First-principles data

compound  symmetry  case  functional  remark  result
reaction Co(acac)2* → Co(CH3C(O)CHC(CH2)O)(acac)* + H* on Co/Si-terminated CoSi(100) precovered with 20.5 Co per nm²  -  1.56 nm² cell, acac: acetylacetonate  harmonic transition-state theory on r2SCAN+rVV10//rev-vdW-DF2  the same calculation in rev-vdW-DF2 missed its lab check on clean surfaces' barriers; the energy of spin polarization is rev-vdW-DF2's; the slab's lower magnetic state isn't used; may be too fast, as any rise to the separated fragments isn't counted; may be off by tenths of an eV, from the treatment of spin; may be bound too weakly, as this method favours another spin  log10 of the forward rate constant in s⁻¹ (200 °C) 12.9; log10 of the forward rate constant in s⁻¹ (300 °C) 12.8; log10 of the forward rate constant in s⁻¹ (400 °C) 12.7
reaction CuI* → Cu* + I* on Al-terminated θ-CuAl2(001) precovered with 6.8 I per nm²  -  1.46 nm² cell  RPBE//rev-vdW-DF2  the surface itself rearranges; an adsorbed atom has sunk below the surface; an adsorbed state may be short-lived; the saddle has no imaginary mode on a rigid slab; the saddle is mainly another motion than the bond's breaking; a reactant or product has no intact minimum  reverse activation barrier from the separately adsorbed products 0.20 eV
α-alumina  -  fluorine–calcium complex (F_O–Ca_Al), charge +2, spin 1, about C1 symmetry, nucleus: Ca with 1 F at 2.10 Å and 5 O at 2.14 to 2.28 Å, part of the defect, 4.06 Å from the atom with the most spin  PBEsol on HSE06 geometries  the sign means little, as η is near 1  quadrupole coupling eQVzz/h of ⁴³Ca 1.75 MHz
bare Mo(110)  -  surface Mo atom (bonded to H and 10 Mo, and to Si of the adsorbate; level with the adsorbate-free surface's top heavy atom; one of 3 alike) beside reacted SiH3(NMe2) (split into C2H6NSi (on Mo) and 3 × H (on Mo)), coverage 0.89 per nm²  r2SCAN+rVV10  other products may be lower  bond length Mo-H 1.90 Å; shortest bond length Mo-Mo 2.68 Å; longest bond length Mo-Mo 3.28 Å; bond length Mo-Si (to the adsorbate) 2.47 Å
6-cation-layer brookite TiO2(010) slab in vacuum  -  indexed on a 9.2 × 5.4 × 5.1 Å cell, with 2 H2O taken up on each face per 47 Å² cell  PBEsol on r2SCAN+rVV10 geometries  not checked against measurements; sensitive to the arrangement of H  magnitude of the difference between its faces' vacuum levels 0.00 eV
BP (F-43m) with Ge on 1.56% of the P sites (6.7×10²⁰ cm⁻³)  -  periodic array of neutral dopants, at the undoped r2SCAN lattice, no spin-orbit coupling  HSE06 on r2SCAN geometries  this method missed its lab check  optical effective mass of the holes 0.421 m_e; unscreened plasma energy 1.48 eV
GaP  F-43m  In on Ga's site at the Ga core of the Lomer edge dislocation, Burgers vector 1/2⟨110⟩, line along ⟨110⟩, glide plane (001), core structure: 5/7 ring, one defect per 15.4 Å of line  HSE06 on r2SCAN geometries  not checked against measurements; the crystal between the cell's cores is strongly sheared  most stable charge state (at the core, Fermi level at mid-gap) 0.00 e; most stable charge state (in the bulk, Fermi level at mid-gap) 0.00 e
amorphous 1:2:1 indium-gallium-zinc oxide  -  Zn atom (bonded to 4 O at 1.84 to 2.14 Å), defect-free, quenched sample 6  HSE06 on r2SCAN geometries  such values missed their lab check; a learned potential made the glass  quadrupole coupling C_Q of ⁶⁷Zn -34.3 MHz
CH3CH2I adsorbed on Ru(0001) precovered with p-cymene at 0.6 molecules per nm²  -  1.59 nm² cell, cymene: p-cymene  rev-vdW-DF2  -  shortest bond from adsorbate I to surface Ru 2.69 Å; C-H bond length within the adsorbate 1.10 Å; C-C bond length within the adsorbate 1.50 Å; C-I bond length within the adsorbate 2.29 Å
Cu(C6H4O2)2³⁻ ion in water solution  -  roughly seesaw, singlet, ligand bound by 4 phenolic O; ligand, in any protonation state: catecholate  ωB97M-V/SMD//B3LYP-D4 with no outer waters  -  HOMO energy -6.390 eV; LUMO energy (may be a diffuse state) 1.070 eV; continuum solvation energy -1540.8 kJ/mol; dipole moment (about the center of mass) 0.24 D
TiB2  P6/mmm  F trapped at a vacancy of B, F next to 3 Ti and 4 B  r²SCAN  not checked against measurements  binding energy of interstitial F to the vacancy (positive if they attract, without zero-point energy) 3.52 eV; binding energy of interstitial F to the vacancy (positive if they attract, with zero-point energy) 3.53 eV
wurtzite aluminum nitride  -  chromium replacing aluminum (Cr_Al), charge -2, spin 5/2, about C3v symmetry, nucleus: Cr with 4 N at 2.13 to 2.15 Å, part of the defect and with the most spin  r2SCAN on HSE06 geometries  not checked against measurements  quadrupole coupling eQVzz/h of ⁵³Cr 1.63 MHz
As at the coincidence interface of Mo(001) with TiN(001)  -  one solute atom per 0.79 nm², matched at 8:9 surface cells, rotated by 45°, TiN strained by -0.7% and -0.7%  r²SCAN  not checked against measurements; an idealized interface, with no sites tried inside the TiN  segregation energy from a substitutional site in bulk Mo (negative if bound) (most stable site) -2.22 eV
P on S's site in free-standing monolayer MoS2 (2H) under 4% biaxial tension  -  -  HSE  such sites, shapes and spins missed their lab check  net spin moment (charge +1) 0.0 μB; distance from the P atom to its nearest neighbour, Mo (charge +1) 2.40 Å; net spin moment (charge 0) 1 μB; distance from the P atom to its nearest neighbour, Mo (charge 0) 2.40 Å; Bader charge of the P atom (charge 0) -0.41 e; net spin moment (charge -1) 0.0 μB
cleavage of one O atom from adsorbed CO2 to form CO* and O* on the Sc/Si termination of ScSi(010) (axes chosen so that c < a < b)  -  -  rev-vdW-DF2  this method missed its lab check; the saddle has no imaginary mode on a rigid slab  activation barrier from the adsorbed reactant 0.85 eV; energy of the transition state relative to the gas-phase reactant -1.45 eV
monoclinic HfO2  P21/c  C on O's site next to a vacancy of O, on the O site with 4 Hf neighbours at a mean 2.20 Å and the O site with 3 Hf neighbours at a mean 2.08 Å, net spin 1 μB at charge +1 and 0 μB at charge 0  r2SCAN + one-dimensional multiphonon theory with HSE06 coupling  one charge is never the lowest (negative U); the host also self-traps holes; such values missed their lab check badly, and real capture can be far faster  direct multiphonon capture cross-section at 300 K (hole capture at charge 0) 1e-17 cm²
W at the Σ9 (221)[1-10] symmetric tilt grain boundary in fcc Rh  -  substituting for Rh, 4.62 solute atoms per nm²  PBEsol + Landauer transport  the same calculation in r2SCAN missed its lab check on pure metals' clean boundaries; may not be converged  specific resistance added to the clean boundary's 0.214 fΩ m²; specific resistance 0.622 fΩ m²; mean electron reflection probability 58.2 %; Landauer conductance per area 0.9367 ×10¹⁵ S/m²
aqueous cleavage of the Ge-S bond of Ge(OH)3-SGeH3 (a cluster model of sulfur-passivated germanium) by HF  -  3 further explicit waters, etchant at 1 mol/L, associative path  ωB97M-V/SMD//B3LYP-D4  this method missed its lab check  electronic energy of the first transition state relative to the separated reactants (Ge-F forms and H transfer) -11.3 kJ/mol; electronic energy of the first intermediate relative to the separated reactants (adduct) -40.8 kJ/mol; electronic energy of the second transition state relative to the separated reactants (H transfer) 13.4 kJ/mol; electronic energy of the second intermediate relative to the separated reactants (adduct) 3.8 kJ/mol
TiN(111), with a full layer of O in the places of the next N  -  recoil ejection of N from the surface, kick along the outward normal to the N atom, which has 6 N-Ti bonds to the surface and lies 2.18 Å below the highest atom, 0.93 nm² cell at 0 K, one trajectory after a recoil of 18.31 eV  r2SCAN molecular dynamics  -  force pulling the N back (at 3.46 fs) 8.15 eV/Å; force pulling the N back (at 7.37 fs) 8.94 eV/Å; force pulling the N back (at 11.29 fs) 4.30 eV/Å; force pulling the N back (at 16.64 fs) 1.34 eV/Å; force pulling the N back (at 22.4 fs) 4.60 eV/Å; force pulling the N back (at 28.17 fs) 3.87 eV/Å
Al vacancy in the interfacial region of pseudomorphic Al0.25Ga0.75N on GaN(0001)  -  6.1 Å into the Al0.25Ga0.75N from interface 2, the N face, (000-1), of GaN against Al0.25Ga0.75N, at a site bonded to 4 N  TASK  one site in one model; a metastable level in HSE06; the defect moves or rebonds away from this site; the same calculation in HSE06 missed its lab check  transition level above valence band of GaN (+3/+2) 0.59 eV
(101) surface of α-cristobalite SiO2 with a single-silanol density of 4.9 nm⁻²  -  In atom (bonded to 3 I, and to O of the surface) of intact adsorbed InI3, coverage 0.61 per nm²  r2SCAN+rVV10  -  shortest bond length In-I 2.66 Å; longest bond length In-I 2.69 Å; bond length In-O (to the surface) 2.26 Å; height above the adsorbate-free surface's top heavy atom 2.1 Å
amorphous In-Zn mixed oxide with a molar In-to-Zn ratio of 1:2  -  O atom (bonded to 1 In and 2 Zn; to 1 In and 3 Zn without the defect; 2.19 Å from the defect) at an O vacancy (charge 0; the missing O was bonded to 1 In and 3 Zn; nearest metals Zn at 1.7 Å, Zn at 1.8 Å, In at 2.2 Å, Zn at 2.7 Å and In at 3.0 Å)  r²SCAN  such values missed their lab check; a learned potential made the glass; it may ionize in a larger cell; includes a lasting rearrangement of the glass  quadrupole coupling C_Q of ¹⁷O 3.95 MHz; field-gradient asymmetry η 0.53
Al replacing Si at a (101) twin boundary in NiSi (MnP-type)  -  0.99 solute atoms per nm²  r²SCAN  a lower structure may exist  shortest Al-Ni distance 2.39 Å; shortest Al-Si distance 2.71 Å; Bader charge of the Al solute 1.95 e; expansion normal to the boundary, relative to the clean one 0.01 Å
interstitial H near the interface of amorphous ZrO2 on amorphous Al2O3  -  1.6 Å into the amorphous ZrO2 from interface 2, bonded to 1 O at charge +1, bonded to 2 Zr at charge -1, Fermi level at the VBM of amorphous ZrO2, against H2 molecules  HISS  one site in one model; its depth differs with its charge; not checked against measurements  formation energy (charge +1) -3.54 eV; formation energy (charge -1) 4.70 eV
β-Si3N4(0001) with 6.0 OH and 6.0 NH per nm²  -  band of the O-H stretch of hydrogen-bonded OH bonded to Si (2 modes per cell) at the reacting site before the step O-H* + SiMe3(NMe2) → O-SiMe3* + HNMe2, 1.5 nm² cell  r2SCAN+rVV10  such values missed their lab check in r2SCAN+rVV10  harmonic wavenumber of the band's lowest mode 3607 cm-1; harmonic wavenumber of the band's highest mode 3615 cm-1; harmonic wavenumber (as seen by a field normal to the surface) 3607 cm-1; harmonic wavenumber (as seen by a field parallel to the surface) 3613 cm-1
excess Sb atom in non-crystalline AlN  -  charge +3, Fermi level at mid-gap, mean over cells' lowest sites  PBEsol on r2SCAN geometries  not checked against measurements; a learned potential made the glass  solution energy (against bulk Sb) 4.09 eV; solution energy (against a free Sb atom) 0.99 eV
monoclinic zirconia  P2_1/c  hydrogen–hafnium complex (H_i–Hf_Zr), charge -1, atom: O with 1 Hf at 2.09 Å and 3 Zr at 2.14 to 2.32 Å, 2.1 Å from the defect  PBEsol ΔSCF on r2SCAN geometries  such values missed their lab check  core-level O 1s binding-energy shift (relative to the same site in the perfect crystal) -0.45 eV; core-level O 1s binding-energy shift (relative to the mean over O's sites in the perfect crystal) -0.23 eV
gaseous HfCl2(NMe2)2  -  name: dichlorobis(dimethylamido)hafnium  binary-encounter-Bethe (BEB) theory on G0W0 levels//ωB97X-D3(BJ)  not checked against measurements  total electron-impact ionization cross section at 70 eV 28.3 Å²; total electron-impact ionization cross section at 100 eV 27.3 Å²; total electron-impact ionization cross section at 200 eV 21.4 Å²; total electron-impact ionization cross section at 500 eV 12.5 Å²; total electron-impact ionization cross section at 1000 eV 7.52 Å²
HfZrO4 (HZO)  Pc  nitrogen–lanthanum complex (N_O–La_Hf), polar orthorhombic phase, Hf and Zr in alternate (001) planes, charge +1, spin 1/2, on the O site with 2 Hf and 2 Zr at a mean 2.19 Å, about C1 symmetry, nucleus: O with 1 N at 1.36 Å, 1 Hf at 2.27 Å and 2 Zr at 2.35 to 2.38 Å, 1.36 Å from the atom with the most spin  r2SCAN on HSE06 geometries  this charge is never the stable one; in a test radical the isotropic part was over 25% off the all-electron value  isotropic ¹⁷O hyperfine coupling a -35.0 MHz; axial ¹⁷O hyperfine coupling b (A∥ = a + 2b) -37.6 MHz
amorphous In-Ga-Zn oxide (In:Ga:Zn = 1:4:1)  -  O atom (bonded to 3 Ga; 2.58 Å from the defect) at interstitial H (charge -1; as H on metal; nearest metals Ga at 1.8 Å, In at 1.9 Å, Ga at 2.8 Å, Ga at 3.0 Å and Zn at 3.2 Å)  HSE06 on r2SCAN geometries  such values missed their lab check; a learned potential made the glass; usually not the lowest form at this charge  quadrupole coupling C_Q of ¹⁷O 6.48 MHz
H-covered Si(001)-2×1  -  reaction Si(SiH3)4(g) + H* → Si(SiH3)3* + SiH4(g) (exchange with a surface group; the two bonds swap partners) at a surface Si atom, 2.36 nm² cell  HSE06-D3(BJ)//r2SCAN+rVV10  its k-points omit Γ, so the gap may be too wide  theoretical gap of the thin slab with its surface states (before the step) 2.40 eV; highest occupied level of the slab (before the step, relative to vacuum) -5.62 eV; lowest unoccupied level of the slab (before the step, relative to vacuum) -3.22 eV; theoretical gap of the thin slab with its surface states (at the transition state) 1.97 eV; theoretical gap of the thin slab with its surface states (after the step, with any gaseous product gone) 2.40 eV; highest occupied level of the slab (after the step, with any gaseous product gone, relative to vacuum) -5.63 eV
gaseous ZrCl3(OiPr)  -  name: trichloro(isopropoxo)zirconium  G0W0@ωB97X-D3(BJ)//ωB97X-D3(BJ)  not checked against measurements  binding energy of occupied level 1 (counted from the highest, with levels of like energy grouped) 11.4 eV; binding energy of occupied level 2 (counted from the highest, with levels of like energy grouped) 11.6 eV; binding energy of occupied level 3 (counted from the highest, with levels of like energy grouped) 12.0 eV; binding energy of occupied level 4 (counted from the highest, with levels of like energy grouped) 12.2 eV; binding energy of occupied level 5 (counted from the highest, with levels of like energy grouped) 12.5 eV; binding energy of occupied level 6 (counted from the highest, with levels of like energy grouped) 13.0 eV